Within HSE06@PBE, a sheet of InS (on the lattice of InSe) is found to have a theoretical smallest direct gap of 1.765 eV.